DFT results

AuGe₂S₂ [C2/m]
functional: r²SCAN+rVV10
computed monolayer bandgap Eg: 0.00 eV

CaMgP2O7 [P-1], interstitial O
functional: r²SCAN with HSE06 band edges
transition level ε(-/2-) measured from the VBM: 3.04 eV
transition level ε(-/2-) measured down from the CBM: 4.17 eV

AlGeP [P3m1], S on the P site, 1b site (1/3, 2/3, 0.08)
functional: HSE06 hybrid DFT
remark: further charges may be stable
transition level ε(+/0) measured from the VBM: 1.25 eV
transition level ε(+/0) measured down from the CBM: 0.04 eV

La₄Si₂O₇Se₃ [I4₁/amd], N on the O site, 8e (0, 0.25, 0.14)
functional: r²SCAN with HSE06 band edges
unpaired electron number in the q = +1 state: 0.00
unpaired electron number in the q = 0 state: 1
unpaired electron number in the q = -1 state: 0.00

MnTe₅ [Cmmm]
functional: r²SCAN+rVV10
exfoliation energy (E_exf): 23.4 meV/Å^2
energy cost per atom of exfoliating a layer: 98 meV per atom
interlayer binding energy for an energetically more favourable stacking: 24.1 meV/Å^2
N(EF) of the monolayer: 0.37 per eV per atom
work function W of the 2D sheet: 4.65 eV

Li₄P₂S₆ [P-3m1], H interstitial
functional: r²SCAN with HSE06 band edges
remark: further charges may be stable
transition level ε(+/-) measured from the VBM: 1.73 eV
transition level ε(+/-) measured down from the CBM: 2.00 eV

CaBi₂HfO₆ [R3], Tb on the Ca site, at the chemical potential limit most favorable to the defect
functional: r²SCAN with HSE06 band edges
defect formation energy ΔHD,q (q = +1, EF = EV): -2.08 eV
defect formation energy ΔHD,q (q = 0, EF = EV): 1.28 eV
defect formation energy ΔHD,q (q = -1, EF = EV): 4.39 eV

pyrochlore Lu₂Ti₂O₇(100) slab, outermost layer a half-occupied layer of Lu₂Ti₂, subsurface O, from the bulk band edges
functional: r2SCAN meta-GGA
conduction band minimum below the vacuum level: 0.2 eV

Ba(BF₄)₂(11-1) slab [C2/m], outermost layer 2 F, subsurface F, from the bulk band edges
functional: r2SCAN meta-GGA
IP: 9.7 eV

ZrSnF6 [P2/c], F vacancy, site 4g at 0.11 0.2 0.03
functional: r²SCAN+rVV10 with HSE06 band edges
remark: further charges may be stable
transition level ε(+/0) measured from the VBM: 3.49 eV
transition level ε(+/0) measured down from the CBM: 1.54 eV

BiMg₂VO₆(221) slab [Cmcm], outermost layer a half-occupied layer of O, subsurface a half-occupied layer of O and O, from the bulk band edges
functional: r2SCAN meta-GGA
IP: 7.3 eV

RbZn(HSeO₃)₂Cl [P2/c], self-trapped electron
functional: r2SCAN meta-GGA
E_trap: 1.85 eV
level position below the CBM: 4.30 eV
strain energy of the distorted lattice: 2.45 eV
hopping barrier: 1.20 eV

K₄SnO₄ [P-1], K-site vacancy, Wyckoff position 2i (0.26, 0.91, 0.33)
functional: HSE06 hybrid DFT
remark: further charges may be stable
transition level ε(0/-) measured from the VBM: 0.77 eV
transition level ε(0/-) measured down from the CBM: 3.24 eV

Ba₂Nd₂Cu₂Ti₂O₁₁(101) slab [P4/mmm], outermost layer a half-occupied layer of Nd, subsurface CuO₂
functional: r2SCAN meta-GGA
remark: 4f moments left out
atom-projected moment m of the Cu atoms closest to the surface: 0.53 Bohr magnetons

β-Ga2O3 [C2/m], Al on Ga's site next to S on O's site
functional: HSE06 hybrid DFT
transition level ε(2+/0) measured from the VBM: 1.59 eV
transition level ε(2+/0) measured down from the CBM: 2.60 eV

Sc₂TeSe₂ [Immm], Zr on the Sc site
functional: r²SCAN+rVV10 with HSE06 band edges
emission FWHM at 300 K for hole capture in charge state 0: 0.24 eV

Fe₃Ni(02-21) slab [R-3m], outermost layer Fe₃Ni, subsurface Fe₃Ni
functional: r2SCAN meta-GGA
atom-projected moment m of the Fe atoms closest to the surface: 3.04 Bohr magnetons
atom-projected moment m of the Ni atoms closest to the surface: 0.90 Bohr magnetons

LuNbO4 [P2/c], interstitial H
functional: r²SCAN with HSE06 band edges
zero-phonon transition energy for hole capture by the q = -1 defect: 3.76 eV
relaxation energy E_rel (hole capture, initial charge -1): 2.48 eV
free-to-bound emission peak (radiative hole capture, initial q = -1): 1.28 eV
emission FWHM at 300 K for hole capture in charge state -1: 0.93 eV

Sr₀.₇₅Y₀.₂₅PtSn [Pnma], random alloy
functional: r2SCAN meta-GGA
ΔE_mix: 14.9 meV per atom
regular-solution coefficient of the mixing energy: 0.238 eV per shared site
crystal density: 9.36 g/cm^3
volume in excess of the Vegard's law prediction: 0.0 %

Ba₉La₂S₁₂(13-3) slab [C2/m], outermost layer 2 S, subsurface Ba₉La₂S₈, from the bulk band edges
functional: r²SCAN+rVV10
conduction band minimum below the vacuum level: 2.2 eV

1T-TiTe₂(0001) slab, outermost layer Te, subsurface Ti
functional: r²SCAN+rVV10
surface energy σ: 0.2 J/m2

La₂RuIr₃P₄(001) slab [P-4m2], outermost layer La, subsurface Ir
functional: r2SCAN meta-GGA
electron work function: 2.6 eV

GdOI [P4/nmm]
functional: HSE06 hybrid DFT
computed monolayer bandgap Eg: 4.59 eV

MgCd₃Te₄ [I-42m], Co on the Mg site, at the chemical potential limit most favorable to the defect
functional: r²SCAN+rVV10 with HSE06 band edges
defect formation energy ΔHD,q (q = +1, EF = EV): 0.55 eV
defect formation energy ΔHD,q (q = 0, EF = EV): 0.45 eV
defect formation energy ΔHD,q (q = -1, EF = EV): 2.13 eV